First-principles data

r2SCAN+U predicts that Mn2CuF6 (P2) has a calculated Eg of 0.57 eV.
GW (G0W0 from r2SCAN) predicts that thorium tritelluride (P21/m) (start: r²SCAN) has a calculated Eg of 1.27 eV.
DFT (PBE) predicts that NaVCl3 (P6322) has a calculated Eg of 1.65 eV.
HSE06 hybrid DFT gives Pa2CaAs4 (I-42d) a calculated Eg of 0.73 eV.